Li(110) [Im-3m]/Ga2O3(100) [C2/m] by r2SCAN+rVV10 → minimum distance across the interface d_min 1.88 Å, dipole-induced potential shift at the interface -0.68 eV
Fm-3m Cu(111) on P42/m PdS(110) by r2SCAN+rVV10 → minimum distance across the interface d_min 2.19 Å, dipole-induced potential shift at the interface -0.83 eV